Calculated properties

Sr2RuH6 in Fm-3m, +3% biaxial strain in the (001) plane | r2SCAN | static k value: 10.7
As4B4InN in R3m, no. 160, +2.4% biaxial (10-10) strain at constant perpendicular cell length | HSE06 | theoretical energy band gap: 0.67 eV
ordered Sn0.5Ge0.25Si0.25 in Pmm2, no. 25, ε_biax = +0.75% in the (001) plane | PET-OMat-S (machine-learned potential) | atomic volume: 29.1 Å3/atom
ordered SnS0.5Se0.5 in I41/amd, no. 141, P = 2 GPa | r2SCAN (remark: without LO-TO splitting) | highest phonon wavenumber at q = 0 (without LO–TO splitting): 170 1/cm
Ga2N6ScZr3 in C2/m, no. 12 | HSE06 | theoretical energy band gap: 0.00 eV
OPb2SnSr in P4/mmm, no. 123 | HSE06 | ΔHf: -0.74 eV/atom
BeZnCd2SeTe3 in Amm2 | r2SCAN | atomic volume: 28.6 Å3/atom
Fe4GaZn in P-1, no. 2 | HSEsol | net magnetic moment μ: 1.73 μB per atom
Ag3F2Se in Immm, no. 71 | PBEsol | theoretical energy band gap: 0.00 eV
Al3As3Ga4P4 in R3m, no. 160 | MACE-MPA-0 (machine-learned potential) | bulk modulus B: 82 GPa
CaF6Pb in R-3, no. 148 | PBEsol (remark: doubtful: it relaxed to a cell whose proportions differ from the given one's by over 8%) | bulk modulus B: 7 GPa
In2Se4Zn in R3m, no. 160 | r²SCAN+D3(BJ) | hole eff. mass (directional harmonic avg.): 0.230 m_e
MgGa2SnO6 in R3 | PBEsol | softest optical mode frequency at q = 0 (negative if unstable): 156.5 1/cm | ε∞ (isotropic average): 4.279 | mean long-wavelength refractive index: 2.069 | Δn (ne − no): -0.036
AgCa2NRh in P4/mmm, no. 123 | LDA | atomic volume: 17.9 Å3/atom
Br6CdNa2Sn in R3, no. 146 | vdW-DF3-opt1 | ΔHf: -1.35 eV/atom
V6Al2C in Immm | PBEsol | electrical resistivity at 300 K: 56.1 μΩ cm